HfS (I41md), (110) surface, 8.3 Å film by DFT-LDA => work function 2.94 eV
Y2IrSi2 (010) surface (C2/m, No. 12), 6.3 Å film by PET-OMAD-S (machine-learned potential) => surface energy 1.72 J/m²
Sr2AuZn4Sn3 (C222), Cd substituting for Zn (site 2 of 3), 1 in 12 by HISS => density of states within about 0.4 eV of the Fermi level 0.256 states/eV per atom
TiCo4Au (F-43m, No. 216), Pt_{Au}, 1 in 4 by PET-OMat-S (machine-learned potential) => substitution energy -0.76 eV
Ca2Pd4InSb3 (P-4m2, No. 115), neutral In_{Sb} (4-fold site), 30-atom cell by rev-vdW-DF2 => density of states within about 0.4 eV of the Fermi level 0.495 states/eV per atom
Ga2TeSe (P-6m2, No. 187), neutral V_{Te}, 32-atom cell, from the pure elements by PET-OMat-S+D3(BJ) (machine-learned potential) => formation energy 2.12 eV
silver metaborate (I-42d, No. 122), P_{O}, 1 in 16 by HSE06 hybrid DFT (remark: doubtful: it includes the strain energy of another functional's geometry) => substitution energy 3.64 eV
Ga5P3Se3 (Pm, No. 6), As_{Se} (2-fold site), 1 in 9 by DFT (PBEsol) => substitution energy 1.41 eV